HSE06 ΔSCF on r2SCAN geometries gives interstitial nitrogen neighboring sulfur at the nitrogen position in wurtzite gallium nitride (charge 0, atom: S with 1 N at 1.64 Å and 2 Ga at 2.15 to 2.16 Å, part of the defect) (remark: such values missed their lab check, which had only other elements) a core-level S 2p binding-energy shift (relative to S on N's site at charge +1) of -0.59 eV.

r2SCAN predicts that one O atom captured by the Ti monovacancy in Ti₅Si₃ (pentatitanium trisilicide) in P6₃/mcm, #193 (the lowest of the inequivalent Ti sites, O next to 5 Ti, including the vacancy's formation, O taken from O2 gas, removed Ti referred to the pure element) (remark: not checked against measurements; a site further from the vacancy may bind it more) has a solution energy (without zero-point energy) of -2.23 eV and a solution energy (with zero-point energy) of -2.21 eV.

PBEsol predicts that Mg/Ti co-substituted AlN in the layered hexagonal phase, kept flat, with cation-site fractions of 8.33% and 8.33%, respectively (0 GPa, Al₄₀Mg₄Ti₄N₄₈ quasirandom supercell, single configuration) (remark: not checked against measurements) has an energy relative to the wurtzite phase of 101.3 meV per formula unit.

LAK + Boltzmann transport with a constant relaxation time predicts that CaCu₄P₂ in P4₂/mnm, #136 (crystal structure from r2SCAN) (remark: the same calculation in r2SCAN missed its lab check on Hall coefficients for a constant mean free path; so anisotropic that a polycrystal's value can lie far from the mean) has an ordinary weak-field Hall coefficient at 295 K (negative if electron-like) (field along a) of 4.44 ×10⁻¹⁰ m³/C, an ordinary weak-field Hall coefficient at 295 K (negative if electron-like) (field along c) of -21.1 ×10⁻¹⁰ m³/C and an ordinary weak-field Hall coefficient at 295 K (negative if electron-like) (averaged over directions) of -4.07 ×10⁻¹⁰ m³/C.

PBE0-D3(BJ)//ωB97X-D3(BJ) gives the gas-phase oxidative addition Ir(EtCp) + SiH2Cl2 → IrH(SiHCl2)(EtCp) (remark: the same calculation in ωB97M-V missed its lab check on transition metals' reaction enthalpies; strong spin-orbit coupling is left out) a reaction enthalpy at 298 K of -363.8 kJ/mol.

RPBE gives the P-doped Σ13 (431)[1̄11] symmetric tilt grain boundary of bcc Mo (areal solute density 0.99 atoms/nm²) (remark: the same calculation in r2SCAN missed its lab check) a segregation energy from its most stable site in bulk Mo (negative if bound) (most stable site) of -1.38 eV.

G₀W₀@r2SCAN + r2SCAN relaxation energies gives Au on Ti's site in rutile TiO2 in P42/mnm (remark: spin-orbit coupling matters here, and is left out; less sure for a partly filled d or f shell; a charge may not be stable; the host's gap is unsure; not converged with the cell's size; not checked against measurements) a transition level above valence band (-1/-2) of 2.10 eV and a transition level above valence band (-2/-3) of 2.32 eV.

r2SCAN + Landauer transport gives the asymmetric 27.8° grain boundary (2 -8 7)/(-10 4 1) (Σ13) in fcc Al (remark: this method missed its lab check) a specific resistance of 0.376 fΩ m², a mean electron reflection probability (incident from the (2 -8 7) grain) of 33.4 %, a mean electron reflection probability (incident from the (-10 4 1) grain) of 35.6 % and a Landauer conductance per area of 0.9175 ×10¹⁵ S/m².

ωB97X-D3(BJ) predicts that the gas-phase ligand exchange Ni(CH2CHCH2)Cp + SiH2Cl2 → NiCpCl + SiH2ClCH2CHCH2 has a reaction entropy at 298 K and 1 bar of 34.6 J/(mol K) and a zero-point contribution to the reaction enthalpy of -2.8 kJ/mol.

LDA gives polar orthorhombic (Pca21) HfO₂ with Gd on 6.25% of the cation sites and Nb on 6.25% of the cation sites (stress-free, one SQS (Hf₂₈Gd₂Nb₂O₆₄), homogeneous switching, polar layers become spacers and spacers become polar) (remark: not checked against measurements) an energy of the reversed state relative to the start, with the dopants left in place of -1.7 meV per formula unit and a spontaneous polarization (half the charge switched along c) of 56.5 μC/cm².

PBE0-D3(BJ)//ωB97X-D3(BJ) gives the gas-phase dissociative electron attachment e⁻ + ZnMe(tBu) → Zn(tBu)⁻ + CH3 (remark: not checked against measurements) a thermochemical threshold energy at 0 K of 2.03 eV.

HSE06 gives amorphous InGaZnO₄ with one O atom replaced by F (O site with Zn–O = 1.96 Å and In–O = 2.03, 2.08 Å before defect formation, EF = E_CBM, chemical potentials from ½F₂ and ½O₂) (remark: a learned potential made the glass; not checked against measurements; one site in one model) a formation energy (charge +1) of -0.70 eV.